Simulation summary

Rh4SrSi3 [P4/mmm, No. 123], neutral native Sr interstitial (Sr_i), supercell size: 32 atoms by r²SCAN → density of states within about 0.4 eV of the Fermi level 0.395 states/eV per atom
Hf2ZrS4Te2 [P-3m1], neutral Te vacancy, 36-atom cell, from the pure elements by r2SCAN+D3(BJ) → formation energy 3.14 eV
In4GaAsSb4 [R3m], neutral As-on-In antisite (site 1 of 4), 30-atom cell, from the pure elements by LDA (remark: doubtful: it includes the strain energy of another functional's geometry) → formation energy 1.35 eV
YScO3 (yttrium scandate) [R-3, No. 148], (10-11) surface plane, film thickness 9.1 Å by PBEsol → theoretical band gap 3.11 eV [experimental value: YScO3 (amorphous): band gap 6.0 eV (film)]
Au2Nb3 [I4/mmm, No. 139], Sn substituting for Au (Sn_Au), 1 out of 10 by PBEsol → substitution energy 0.28 eV
GaPd2Y2(101) [P4/mbm, No. 127], film thickness 11.5 Å by HISS → theoretical band gap 0.00 eV
Al3Pt2La [P6/mmm, No. 191], neutral Pt vacancy defect (v_Pt), supercell size: 36 atoms by r2SCAN+SOC → density of states within about 0.4 eV of the Fermi level 0.489 states/eV per atom
1T-vanadium disulfide [P-3m1, No. 164] by HISS → largest spin moment on one atom 1.204 μB
Sn4RhLa2(010) [Amm2, No. 38], film thickness 11.5 Å by vdW-DF3-opt1 (remark: doubtful: it includes the strain energy of another functional's geometry) → surface energy 1.21 J/m²
SrPdCuAsSb [Cmme], Ge substituting for As, 1 in 6 by r²SCAN (remark: doubtful: it includes the strain energy of another functional's geometry) → substitution energy 0.38 eV
LiAg3Hg2Si2Se8 [P1] by PBEsol (remark: doubtful: the gap is so narrow that the bands may be inverted) → mean electron effective mass 0.08 electron masses
Zn4SiGeO8 [I-4, No. 82] by HSE06 → theoretical band gap 4.25 eV
MnP-type platinum monogermanide(110), film thickness 7.8 Å by r2SCAN+SOC → work function 4.81 eV
Ag4Sr [I4/mmm, No. 139] by PET-OMAD-S (machine-learned potential) → formation energy -0.10 eV per atom
InZnIr4Sc8 [C2/m, No. 12] by PET-OMat-S (machine-learned potential) → shear modulus (Hill average) 33.82 GPa, Young's modulus (Hill average) 91.76 GPa, highest zone-centre vibration of the computed cell 283.0 cm⁻¹, energy of mixing from Sc4Ir2In and Sc4Ir2Zn in the R-3m structure 5.906 meV/atom, Poisson's ratio (Hill average) 0.356, longitudinal speed of sound in a polycrystal 4.396 km/s
Pd5AuCu2 [I4/mmm], Pt substituting for Cu, 1 in 8 by PBEsol → density of states within about 0.4 eV of the Fermi level 0.991 states/eV per atom
In4N2PSb [Amm2, No. 38] by MVS → density of states within about 0.4 eV of the Fermi level 0.131 states/eV per atom
In2Pd(111) [Fm-3m, No. 225], film thickness 7.3 Å by r²SCAN → surface energy 0.82 J/m²
PdRhFe2 [P4/mmm, No. 123], neutral Pd vacancy defect (v_Pd), supercell size: 32 atoms by PBEsol+DMFT → largest lasting moment of a d shell in the paramagnet 2.771 μB, largest instantaneous moment of a d shell 2.940 μB
Al8IrAgCo6 [Pm-3m, No. 221] by PBEsol → density 7.415 g/cm³, mean distance to the nearest neighbour 2.496 Å, lattice constant a 5.796 Å, mean distance from Ag to its 8 nearest neighbours 2.537 Å, mean distance from Ir to its 8 nearest neighbours 2.483 Å
Pd3NiCu2 [P4/mmm], (110) surface, 8.3 Å film by PBEsol → work function 5.09 eV
KLi2SbSe4 [I-42m], (100) surface, 7.0 Å film by mBEEF → ionization potential 6.23 eV
Y2ZnIn [P4/mmm], (110) surface, 7.6 Å film by HSE06 → theoretical band gap 0.00 eV
ScSH [P-6m2], (11-20) surface, 8.7 Å film by r2SCAN+D3(BJ)-ATM → ionization potential 5.38 eV